Simulation summary

PBEsol predicts that Si: silicon with 2 Al and 1 As added, and 1 Si removed, in charge state +2, structure 614f8e has an energy relative to the starting structure of 0.20 eV.